Q: What does DFT-r2SCAN give for cubic Ti3SnH in Pm-3m?
A: The modulus of the Ti atomic spin moment with SO coupling is 0.26 μ_B.

Q: What does r²SCAN+U give for Ni2PtNpO8 in Cmmm?
A: The modulus of the Ni atomic spin moment with SO coupling is 1.57 μ_B, the modulus of the Np atomic spin moment with SO coupling is 0.96 μ_B and the net spin magnetisation including spin-orbit coupling is 4.97 μB per formula unit.

Q: What does r²SCAN+U give for monoclinic Cs3Ag2PuCl8 in C2/m?
A: The modulus of the Pu atomic spin moment with SO coupling is 4.54 μ_B and the net spin magnetisation including spin-orbit coupling is 4.86 μB per formula unit.

Task: estimate the DFT-r2SCAN result for Mn2Pd6Pt in C2/m.
Answer: modulus of the Mn atomic spin moment with SO coupling 4.14 μ_B

Task: estimate the r²SCAN+rVV10 result for monoclinic Rb3Bi2PuS6 in C2/m.
Answer: modulus of the Pu atomic spin moment with SO coupling 4.57 μ_B

Q: What does DFT-r2SCAN give for tetragonal Gd2ThMg in P4/mmm?
A: The modulus of the Gd atomic spin moment with SO coupling is 7.39 μ_B.

Task: estimate the DFT-r2SCAN result for tetragonal HfNi2Rh in P4/mmm.
Answer: modulus of the Ni atomic spin moment with SO coupling 0.38 μ_B, modulus of the Rh atomic spin moment with SO coupling 0.17 μ_B and net spin magnetisation including spin-orbit coupling 0.70 μB per formula unit

Q: What does r²SCAN+rVV10 give for monoclinic K2TlNpBr6 in P21/c?
A: The modulus of the Np atomic spin moment with SO coupling is 3.63 μ_B and the net spin magnetisation including spin-orbit coupling is 3.88 μB per formula unit.

Task: estimate the DFT-r2SCAN result for hexagonal NpPt6B2 in P6/mmm.
Answer: modulus of the Np atomic spin moment with SO coupling 3.41 μ_B

Q: What does DFT-r2SCAN give for tetragonal Rb2PuO4 in I4/mmm?
A: The modulus of the Pu atomic spin moment with SO coupling is 1.71 μ_B.

Task: estimate the r²SCAN+rVV10 result for rhombohedral TlIn2PuI6 in R3.
Answer: modulus of the Pu atomic spin moment with SO coupling 4.76 μ_B and net spin magnetisation including spin-orbit coupling 4.87 μB per formula unit

Task: estimate the DFT-r2SCAN result for PbCr5Se8 in C2/m.
Answer: modulus of the Cr atomic spin moment with SO coupling 2.95 μ_B and net spin magnetisation including spin-orbit coupling 15.29 μB per formula unit

Q: What does r²SCAN+rVV10 give for FrAuNpSe3 in Cmcm?
A: The modulus of the Np atomic spin moment with SO coupling is 2.95 μ_B and the net spin magnetisation including spin-orbit coupling is 2.89 μB per formula unit.

Task: estimate the DFT-r2SCAN result for TaFeNiRh in Pmmm.
Answer: modulus of the Ta atomic spin moment with SO coupling 0.39 μ_B, modulus of the Fe atomic spin moment with SO coupling 2.39 μ_B and net spin magnetisation including spin-orbit coupling 1.90 μB per formula unit

Q: What does DFT-r2SCAN give for Pu2Si2O7 in C2/m?
A: The modulus of the Pu atomic spin moment with SO coupling is 4.26 μ_B.

Task: estimate the r²SCAN+rVV10 result for monoclinic Na2Cu2TiTe4 in C2/m.
Answer: modulus of the Ti atomic spin moment with SO coupling 0.33 μ_B